First-principles data

HISS+SOC predicts that CdHg2S3 in Cmc21 has a calculated band gap of 1.43 eV.
DFT (r2SCAN) gives neutral S on the C site (S_C) in C2 In1 S1 Zr4 in P-6m2 (32-atom cell) a density of states within about 0.4 eV of the Fermi level of 0.273 states/eV per atom.
DFT (LDA) predicts that the (100) surface of HfO2 in C2/m (10.3 Å film) (remark: doubtful: it includes the strain energy of another functional's geometry) has a surface energy of 1.30 J/m2.
hybrid DFT (HSE06) predicts that Cd at the Ag position (Cd_Ag) (site 4 of 6) in Ag3 Au1 In2 in P3m1 (1 in 24) has a density of states within about 0.4 eV of the Fermi level of 0.291 states/eV per atom.
hybrid DFT (HSE06) predicts that Ag4 Al3 In1 Se8 in C2 has a density of 5.109 g/cm³, a mean distance to the nearest neighbour of 2.475 Å, a lattice constant a of 8.553 Å, a lattice constant b of 11.19 Å, a lattice constant c of 8.556 Å and a β of the conventional cell of 90.00 °.
r2SCAN+D4 gives Te at the Si position (Te_Si) in Mg2 O4 Si1 in Fd-3m (1 in 8) a substitution energy of 7.59 eV.
SCAN+rVV10 predicts that Ge3 Sn5 Te4 in Cm has a formation energy of 0.05 eV/atom.
DFT (r2SCAN) gives a (11-20)-oriented surface of Cd3 S2 Te2 Zn1 in P3m1 (4.3 Å film) a surface energy of 0.25 J/m2.